compound  space group  functional  minimum first-shell coordination distance d_min of O [angstrom]  d_max from O to its first coordination shell [angstrom]
TiHf2NbO8  P2  PBEsol  1.964  2.098